First-principles data

Compound	Symmetry	Method	Remark	ΔE<sub>f</sub> [eV/atom]
SnSi<sub>3</sub>Ge<sub>4</sub>	P-43m	r2SCAN	-	0.07
SrHfS<sub>3</sub>	Pm-3m	PBE	-	-1.77
Na2CdPb	F-43m	PBEsol	-	-0.15
Sr<sub>2</sub>TiLaO<sub>6</sub>	Fm-3m	r2SCAN	-	-3.05
Al<sub>8</sub>C<sub>3</sub>Si<sub>3</sub>	C2/m	SevenNet-0 (machine-learned potential)	doubtful: it relaxed to a cell whose proportions differ from the given one's by over 8%	0.10
BAlN<sub>2</sub>	P-4m2	r2SCAN	doubtful: it includes the strain energy of another functional's geometry	-1.10
K<sub>2</sub>SeBr<sub>3</sub>I<sub>3</sub>	R3m	PBEsol	-	-0.94
Cu<sub>2</sub>NCl	C2	LDA	-	0.14
InSn<sub>2</sub>NbO<sub>6</sub>	P4/mmm	PBEsol	-	-1.71
TaWMo<sub>2</sub>S<sub>8</sub>	P-6m2	optB88-vdW	doubtful: it includes the strain energy of another functional's geometry	-1.14
IrAg2NiAl4	Pmm2	PBE	doubtful: it includes the strain energy of another functional's geometry	-0.38
Al<sub>4</sub>PAs<sub>3</sub>	Cm	SevenNet-l3i5 (machine-learned potential)	-	-0.53
FeCoMn<sub>2</sub>B<sub>4</sub>	Pm	r2SCAN	doubtful: it includes the strain energy of another functional's geometry	-0.32
TlSe-type TlInS2	I4/mcm	LDA	-	-0.69
Ba3Sr3Pb2S2	P-4m2	LAK	doubtful: it includes the strain energy of another functional's geometry	-1.20
Ga<sub>5</sub>PAs<sub>4</sub>	R3m	PET-MAD-S 1.6 (machine-learned potential)	-	-0.45
CoNi<sub>2</sub>Cu	C2/m	PET-OMat-S (machine-learned potential)	-	0.05
FeNi3B4	Pm	PBE	doubtful: it includes the strain energy of another functional's geometry	-0.29
ScZnInO<sub>4</sub>	R3m	LDA	doubtful: it includes the strain energy of another functional's geometry	-2.52
Au4In7Sb	Amm2	vdW-DF2	doubtful: it includes the strain energy of another functional's geometry	0.13
TiTaCo<sub>6</sub>	P4/mmm	WC	doubtful: it includes the strain energy of another functional's geometry	-0.25
SnHfSi<sub>2</sub>O<sub>8</sub>	Pm	MACE-MPA-0 (machine-learned potential)	-	-2.62
InBP2	R3m	PET-OMat-S (machine-learned potential)	-	0.14
Fe<sub>3</sub>Ag<sub>3</sub>Sb<sub>2</sub>	P4mm	PBE	doubtful: it includes the strain energy of another functional's geometry	0.16